We ran rev-vdW-DF2 on N2O* on cod-precovered Ru(0001) (1.3 cod/nm²) (1.59 nm² cell, cod: 1,5-cyclooctadiene) and found that its nearest surface Ru distance from adsorbate N is 2.00 Å, its nearest surface Ru distance from adsorbate O is 2.10 Å, its N–N bond distance in the adsorbate is 1.38 Å and its N-O bond length of the adsorbed species is 1.39 Å.